Computed values

compound; space group; system; functional; remark; result; experiment
free-standing wurtzite (P6_3mc) GaN(11-20) slab with 10 cation layers; -; in-plane lattice relaxed, with areas as cut, bare; LDA on r2SCAN+rVV10 geometries; not checked against measurements; "surface energy γ (mean of both faces) 2.1 J m⁻²; energy relative to bulk wurtzite (P63mc) 366.8 meV per cation; absolute value of the vacuum-level discontinuity across the film 0.00 eV"; -
slab model of the monoclinic HfO₂ (111) surface (P21/c, free-standing, 3 cation layers); -; with 4 × (O replaced by 2 F) on each face per 49 Å² cell; PBEsol on r2SCAN+rVV10 geometries; not checked against measurements; "surface energy γ (mean of both faces, relative to the crystal and free HF and H2O at 0 K) -0.6 J m⁻²; E_form referenced to monoclinic P21/c bulk and free molecular HF and H₂O at 0 K -321.9 meV per cation; energy of the exchange reaction between the bare film and HF, evolving H₂O, per O replaced by 2 F (negative if exothermic) -1.532 eV; absolute value of the vacuum-level discontinuity across the film 0.00 eV"; -
Ti₅Si₃; P6₃/mcm; (10-10)-oriented surface, outer planes as cut: Ti2/Ti2/Si2/Si2 at depths of 0.0/0.5/0.9/2.3 Å; rev-vdW-DF2; not checked against measurements; "surface energy γ (at mid-range chemical potentials) 2.6 J m⁻²; surface energy γ (Si-poor limit) 2.5 J m⁻²; surface energy γ (Si-rich limit) 2.7 J m⁻²"; -
slab model of the monoclinic ZrO₂ (010) surface (P21/c, free-standing, 6 cation layers); -; with 2 NH3 taken up on each face per 27 Å² cell; r2SCAN+rVV10; not checked against measurements; "surface energy γ (mean of both faces, relative to the crystal and free NH3 at 0 K) 0.7 J m⁻²; energy measured from the monoclinic (P21/c) bulk and a reservoir of free NH₃ at 0 K 189.4 meV per cation; E_ads per NH₃ on the clean slab (negative if exothermic) -0.772 eV"; -
PdAl; P2₁3; (110)-oriented surface, outer planes as cut: AlPd/Al/Al/AlPd at depths of 0.0/0.7/1.1/1.7 Å; RPBE//rev-vdW-DF2; not checked against measurements; surface energy γ (at mid-range chemical potentials) 1.6 J m⁻²; -
a free-standing (100) film of 8 cation layers cut from rock salt (Fm-3m) MgO; -; 2×2 cell, with 2 NH3 taken up on each face per 35 Å² cell; r2SCAN on r2SCAN+rVV10 geometries; not checked against measurements; "surface energy γ (mean of both faces, relative to the crystal and free NH3 at 0 K) 0.7 J m⁻²; energy relative to the bulk rock salt (Fm-3m) phase and free NH3 at 0 K 90.6 meV per cation; E_ads per NH₃ on the clean slab (negative if exothermic) -0.476 eV"; -
a free-standing (010) film of 6 cation layers cut from polar orthorhombic (Pca21) Hf0.5Zr0.5O2; -; polar axis c, Hf and Zr in alternate planes, with 1 × (O added as a peroxide) on each face per 27 Å² cell; one-shot HSE06 on r2SCAN+rVV10 orbitals and geometries; not checked against measurements; "surface energy γ (mean of both faces, relative to the crystal and free O2 at 0 K) 2.0 J m⁻²; energy measured from the monoclinic (P21/c) bulk and a reservoir of free O₂ at 0 K 613.5 meV per cation; bulk energy of the parent phase with respect to monoclinic P21/c bulk 66.1 meV per cation; E_ads per O bound as peroxide (vs. bare film + O₂, negative if favorable) 0.246 eV; change in ionization potential relative to the bare film (from the bulk VBM, averaged over both surfaces) -0.01 eV"; -
free-standing wurtzite (P6_3mc) AlN(10-10) slab with 6 cation layers; -; bare; one-shot HSE06 on r2SCAN+rVV10 orbitals and geometries; not checked against measurements; "surface energy γ (mean of both faces) 2.4 J m⁻²; energy relative to bulk wurtzite (P63mc) 379.2 meV per cation"; -
TiSi2; Fddd; (001) surface, axes: 4.8 × 8.3 × 8.5 Å; RPBE//rev-vdW-DF2; not checked against measurements; surface energy γ 1.7 J m⁻²; -
free-standing θ-Al₂O₃(001) slab (C2/m) with 6 cation layers; -; indexed on a 11.8 × 2.9 × 5.6 Å cell, bare; LDA on r2SCAN+rVV10 geometries; "not checked against measurements; it may have no barrier to the lower form; only metastable"; "surface energy γ (mean of both faces) 2.6 J m⁻²; energy relative to the bulk α (corundum, R-3c) phase 597.1 meV per cation; absolute value of the vacuum-level discontinuity across the film 0.00 eV"; -
a free-standing (101) film of 6 cation layers cut from rutile (P42/mnm) SnO2; -; bare; LDA on r2SCAN+rVV10 geometries; not checked against measurements; "surface energy γ (mean of both faces) 1.8 J m⁻²; E − E_bulk(rutile, P42/mnm) 509.2 meV per cation; absolute value of the vacuum-level discontinuity across the film 0.00 eV"; -
Mo; Im-3m; (855)-oriented surface, unreconstructed, vicinal to (211); LDA on rescaled PBEsol geometries; not checked against measurements; surface energy γ 3.5 J m⁻²; Mo (Im-3m): mean surface energy 1.96 J/m² (at melting point)
anatase TiO₂ (112) (bulk I41/amd, free-standing slab, 6 cation layers); -; with 1 NH3 taken up on each face per 29 Å² cell; r2SCAN on r2SCAN+rVV10 geometries; not checked against measurements; "surface energy γ (mean of both faces, relative to the crystal and free NH3 at 0 K) 0.3 J m⁻²; E_ads per NH₃ on the clean slab (negative if exothermic) -1.271 eV"; -
Al₃Ti; I4/mmm; (213)-oriented surface, outer planes as cut: Al/Al/Al/Ti at depths of 0.0/0.4/0.7/1.1 Å, axes: 3.8 × 3.8 × 8.6 Å; optB88-vdW//rev-vdW-DF2; not checked against measurements; surface energy γ (at mid-range chemical potentials) 1.6 J m⁻²; -
TiN; Fm-3m; (153)-oriented surface, unreconstructed, vicinal to N-ended (111), lowest-energy edge termination in PBEsol at midway chemical potentials, whose least coordinated atom is N with 3 neighbours, with 1 fewer N atom per period than the crystal and its terraces would have; LDA on rescaled PBEsol geometries; not checked against measurements; surface energy γ (chemical potentials midway between the pure elements' limits) 3.0 J m⁻²; -
Rh₂Si; Pnma; (100)-oriented surface, outer planes as cut: Rh/Rh/Rh/Rh at depths of 0.0/0.7/1.0/1.7 Å, axes: 5.5 × 3.9 × 7.4 Å; RPBE//rev-vdW-DF2; not checked against measurements; surface energy γ (at mid-range chemical potentials) 2.4 J m⁻²; -
NiAl; Pm-3m; (3 -1 1) surface plane, unreconstructed, vicinal to Al-ended (100), lowest-energy edge termination in PBEsol at midway chemical potentials, whose least coordinated atom is Al with 7 neighbours, with 1 fewer Al atom per period than the crystal and its terraces would have; DFT-PBEsol; not checked against measurements; surface energy γ (chemical potentials midway between the pure elements' limits) 2.2 J m⁻²; -
a free-standing (-201) film of 6 cation layers cut from β (C2/m) Ga2O3; -; indexed on a 12.2 × 3.0 × 5.8 Å cell, in-plane lattice relaxed, with areas as cut, bare; r2SCAN+rVV10; not checked against measurements; "surface energy γ (mean of both faces) 1.3 J m⁻²; energy relative to the bulk β (C2/m) phase 297.6 meV per cation; absolute value of the vacuum-level discontinuity across the film 0.00 eV"; -
a free-standing (10-10) film of 6 cation layers cut from wurtzite (P63mc) ZnO; -; bare; PBEsol on r2SCAN+rVV10 geometries; not checked against measurements; "surface energy γ (mean of both faces) 1.0 J m⁻²; energy relative to bulk wurtzite (P63mc) 174.7 meV per cation; absolute value of the vacuum-level discontinuity across the film 0.01 eV"; -
Ir; Fm-3m; (211) surface; rev-vdW-DF2; not checked against measurements; surface energy γ 3.1 J m⁻²; -
IrSi; Pnma; (110) surface, outer planes as cut: Si/Si/Ir2/Si at depths of 0.0/0.4/0.9/1.4 Å, axes: 5.6 × 3.3 × 6.3 Å; r2SCAN+rVV10//rev-vdW-DF2; not checked against measurements; surface energy γ (at mid-range chemical potentials) 2.2 J m⁻²; -
NiSi₂; -; (221)-oriented surface, fluorite structure, unreconstructed, terrace ending in a whole Si-Ni-Si layer, vicinal to (111), third lowest-energy edge termination in PBEsol at midway chemical potentials, whose least coordinated atom is Si with 4 neighbours, with 1 more Si atom per period than the crystal and its terraces would have; r2SCAN+rVV10 on rescaled PBEsol geometries; not checked against measurements; surface energy γ (chemical potentials midway between the pure elements' limits) 1.7 J m⁻²; -
RhSi; Pnma; (201)-oriented surface, outer planes as cut: Rh/Si/Si/Rh at depths of 0.0/0.3/0.7/1.1 Å, axes: 5.6 × 3.1 × 6.4 Å; optB88-vdW//rev-vdW-DF2; not checked against measurements; surface energy γ 2.3 J m⁻²; -
Pd₂Si; P-62m; (0001)-oriented surface, outer planes as cut: Pd3Si/Pd3Si2/Pd3Si/Pd3Si2 at depths of 0.0/1.7/3.5/5.2 Å; rev-vdW-DF2; not checked against measurements; "surface energy γ (at mid-range chemical potentials) 1.8 J m⁻²; surface energy γ (Si-poor limit) 1.8 J m⁻²; surface energy γ (Si-rich limit) 1.9 J m⁻²"; -
TiSi; Pnma; (111) surface, outer planes as cut: Si/Ti/Si/Si at depths of 0.0/0.1/0.8/1.1 Å, axes: 6.5 × 3.6 × 5.0 Å; optB88-vdW//rev-vdW-DF2; not checked against measurements; surface energy γ (at mid-range chemical potentials) 2.2 J m⁻²; -
NbSi2; P6422; (11-20) surface, outer planes as cut: Si2/Nb2Si2/NbSi2/Si2 at depths of 0.0/0.1/1.3/2.4 Å; rev-vdW-DF2; not checked against measurements; surface energy γ 2.2 J m⁻²; -
ScSi; Cmcm; (001)-oriented surface, axes: 4.0 × 9.9 × 3.7 Å; RPBE//rev-vdW-DF2; not checked against measurements; surface energy γ 1.2 J m⁻²; -
TaSi₂; P6₄22; (10-12)-oriented surface, outer planes as cut: Si/TaSi/Ta/TaSi at depths of 0.0/0.4/0.8/1.3 Å; r2SCAN+rVV10//rev-vdW-DF2; not checked against measurements; surface energy γ (at mid-range chemical potentials) 3.0 J m⁻²; -
NiSi; Pnma; (100)-oriented surface, outer planes as cut: Si/Ni/Ni/Si at depths of 0.0/0.9/1.0/1.9 Å, axes: 5.2 × 3.4 × 5.6 Å; rev-vdW-DF2; not checked against measurements; surface energy γ 2.3 J m⁻²; -
Mo₃Al; Pm-3n; (211)-oriented surface, outer planes as cut: Mo2/Al2Mo2/Mo2/Mo2 at depths of 0.0/0.5/1.0/2.0 Å; RPBE//rev-vdW-DF2; not checked against measurements; surface energy γ 2.7 J m⁻²; -